{"compound": "MgTiZn", "space_group": "P4/nmm", "method": "N12", "remark": "without LO-TO splitting", "maximum zone-center phonon frequency (no LO-TO splitting) [1/cm]": 276}